r²SCAN + SOC gives Ba1 La2 O8 Te1 in P-1 a bandgap (r2SCAN, SOC included) of 3.11 eV.
r²SCAN predicts that Nb1 Si6 W2 in C222 has an electronic density of states at the Fermi level N(EF) of 0.22 per eV per atom.